Calculated properties

| crystal | case | method | remark | d_O-H [Å] | d_O-Si [Å] | O–Hf(ads) bond length [Å] |
|---|---|---|---|---|---|---|
| α-cristobalite SiO2(101) with 4.9 Q³ silanols/nm² | surface O atom (bonded to H and Si, and to Hf of the adsorbate; level with the adsorbate-free surface's top heavy atom) beside the adsorbed product of the step Hf-O-H* + LaCp3 → Hf-O-La(C5H5)2* + CpH (earlier: HfCl4 binds at O-H and loses Cl as HCl, then H2O replaces the grafted group's Cl with OH, releasing HCl (three times)), adsorbate coverage of 0.61 per nm² | r2SCAN+rVV10 | the product may have lower forms | 0.97 | 1.67 | 2.29 |